At the r2SCAN+rVV10 level, AgBiCa in P63/mmc, #194 shows a ⟨V_Bader⟩(Ca) of 15.4 Å3, a ⟨V_Bader⟩(Ag) of 25.7 Å3 and a ⟨V_Bader⟩(Bi) of 39.0 Å3. According to r2SCAN+rVV10, C11H15Cl2NO6 in P-1, #2 has a ⟨V_Bader⟩(C) of 7.6 Å3, a ⟨V_Bader⟩(H) of 5.1 Å3, a ⟨V_Bader⟩(O) of 15.2 Å3, a ⟨V_Bader⟩(N) of 9.9 Å3 and a ⟨V_Bader⟩(Cl) of 27.9 Å3. At the r2SCAN level, HP-AgErSn shows a ⟨V_Bader⟩(Er) of 17.7 Å3, a ⟨V_Bader⟩(Ag) of 22.4 Å3 and a ⟨V_Bader⟩(Sn) of 28.8 Å3. According to r2SCAN+rVV10, C10H10O4S2 in P-1 has a ⟨V_Bader⟩(C) of 9.0 Å3, a ⟨V_Bader⟩(H) of 4.7 Å3, a ⟨V_Bader⟩(O) of 16.3 Å3 and a ⟨V_Bader⟩(S) of 23.5 Å3.